Simulation summary

We ran M11-L on 1T-hafnium(IV) sulfide (space group No. 164) and found that its calculated lowest direct bandgap is 2.104 eV.